First-principles data

DFT-r2SCAN gives YMgCo2Ni2 in Imm2 a mean Bader charge (Y) of 1.52 e, a mean Bader charge (Mg) of 1.54 e, a mean Bader charge (Co) of -0.64 e and a mean Bader charge (Ni) of -0.88 e. r2SCAN+U predicts that Am5V2O12 in C2/m has a mean Bader charge (Am) of 2.17 e, a mean Bader charge (V) of 2.16 e and a mean Bader charge (O) of -1.26 e. DFT-r2SCAN predicts that MgSc2Ta3N6 in C2/m has a mean Bader charge (Mg) of 1.73 e, a mean Bader charge (Sc) of 1.80 e, a mean Bader charge (Ta) of 2.08 e and a mean Bader charge (N) of -1.93 e. DFT-r2SCAN predicts that LaSc5Ru6 in Immm has a mean Bader charge (La) of 0.88 e, a mean Bader charge (Sc) of 1.50 e and a mean Bader charge (Ru) of -1.40 e. DFT-r2SCAN gives MgPtIn in P-62m a mean Bader charge (Mg) of 1.59 e, a mean Bader charge (Pt) of -1.99 e and a mean Bader charge (In) of 0.40 e. r2SCAN+rVV10 predicts that anti-Th3P4-type Nd4Bi3 has a mean Bader charge (Nd) of 1.27 e and a mean Bader charge (Bi) of -1.70 e. r2SCAN+U gives NiRhO2 in Pmmm a mean Bader charge (Ni) of 1.04 e, a mean Bader charge (Rh) of 0.96 e and a mean Bader charge (O) of -1.00 e. DFT-r2SCAN gives Ti2Sn in P6_3/mmc a mean Bader charge (Ti) of 0.79 e and a mean Bader charge (Sn) of -1.58 e. DFT-r2SCAN predicts that Ni6AuZnN2 in Fm-3m has a mean Bader charge (Ni) of 0.45 e, a mean Bader charge (Au) of -0.55 e, a mean Bader charge (Zn) of 0.29 e and a mean Bader charge (N) of -1.22 e. DFT-r2SCAN gives La12Ni5Bi in Immm a mean Bader charge (La) of 0.79 e, a mean Bader charge (Ni) of -1.54 e and a mean Bader charge (Bi) of -1.76 e. DFT-r2SCAN gives Li9Mg3(PO4)4F3 in P6_3 a mean Bader charge (Li) of 0.91 e, a mean Bader charge (Mg) of 1.78 e, a mean Bader charge (P) of 3.88 e, a mean Bader charge (O) of -1.64 e and a mean Bader charge (F) of -0.91 e. DFT-r2SCAN predicts that YCu2Al4 in Pnma has a mean Bader charge (Y) of 1.49 e, a mean Bader charge (Cu) of -2.54 e and a mean Bader charge (Al) of 0.90 e.